Simulation summary

| Compound | Space group | System | Functional | Result |
|---|---|---|---|---|
| magnesium zinc cadmium oxide Mg9Zn2CdO12 | C2/m | - | GGA-PBE | mean distance from Zn to its 6 nearest neighbours 2.197 Å; mean distance from Cd to its 6 nearest neighbours 2.291 Å |
| silica (SiO2) | P1 | H_i (q = 0) defect, 24-atom cell | LDA | net spin moment of the cell 1 μB; largest spin moment on one atom 0.920 μB |